Simulation summary

layered hexagonal (held flat) ZnS with Ca on 4.17% of the cation sites (stress-free, one quasi-random Zn46Ca2S48 cell) was studied in r2SCAN+rVV10, where its average Bader charge of Zn equals 1.00 e, its average Bader charge of Ca equals 1.48 e and its average Bader charge of S equals -1.02 e.